SOGGA11 predicts that O4 Sc2 Zn1 (R3m) has a formation energy of -2.4 eV per atom.
MACE-MPA-0 (machine-learned potential) gives Cd1 Mn4 Nb1 (F-43m) (remark: without LO-TO splitting) a highest zone-center phonon of 207 cm⁻¹.
PBEsol gives C3 Ga2 Hf5 (R-3m) (at 12 GPa) a volume of 14 Å³ per atom.
SevenNet-0 (machine-learned potential) gives Hf1 Mg1 Pd2 (Fm-3m) a volume of 17 Å³ per atom.